Calculated properties

When the gas-phase dissociative ionization e⁻ + SiMe3I → SiMe3⁺ + I + 2 e⁻ is calculated with B2GP-PLYP-D3(BJ)//ωB97X-D3(BJ) (remark: not checked against measurements), the thermodynamic threshold (T = 0 K) is 9.67 eV.
When the gas-phase dissociative ionization e⁻ + Ir(allyl)(CO)2 → Ir(allyl)(CO)⁺ + CO + 2 e⁻ is calculated with r2SCAN-D4//ωB97X-D3(BJ) (remark: not checked against measurements), the thermodynamic threshold (T = 0 K) is 10.34 eV.
We ran CCSD(T)//ωB97X-D3(BJ) on the gas-phase dissociative electron attachment e⁻ + BBr2I → BBrI + Br⁻ (remark: not checked against measurements) and found that its thermodynamic threshold (T = 0 K) is 0.88 eV.
We ran B2GP-PLYP-D3(BJ)//ωB97X-D3(BJ) on dissociative electron capture by La(NH<sub>2</sub>) in the gas phase to form La⁻ and NH<sub>2</sub> (remark: not checked against measurements; an atom's spin-orbit lowering may be too small) and found that its thermodynamic threshold (T = 0 K) is 3.80 eV.
We ran r2SCAN-D4//ωB97X-D3(BJ) on the gas-phase dissociative electron attachment e⁻ + Mo(tBu)F5 → Mo(tBu)F4 + F⁻ (remark: not checked against measurements) and found that its thermodynamic threshold (T = 0 K) is 0.47 eV.
When the gas-phase reaction e + SO<sub>2</sub>Br<sub>2</sub> → SOBr<sub>2</sub> + O⁺ + 2e is calculated with CCSD(T)//ωB97X-D3(BJ) (remark: not checked against measurements), the thermodynamic threshold (T = 0 K) is 17.43 eV.
When the gas-phase ion-pair formation e⁻ + ZnCl2(PMe3) → ZnCl(PMe3)⁺ + Cl⁻ + e⁻ is calculated with B2GP-PLYP-D3(BJ)//ωB97X-D3(BJ) (remark: not checked against measurements), the thermodynamic threshold (T = 0 K) is 6.38 eV.
We ran B2GP-PLYP-D3(BJ)//ωB97X-D3(BJ) on the gas-phase dissociative ionization e⁻ + InHEt2 → InEt2 + H⁺ + 2 e⁻ (remark: not checked against measurements) and found that its thermodynamic threshold (T = 0 K) is 16.45 eV.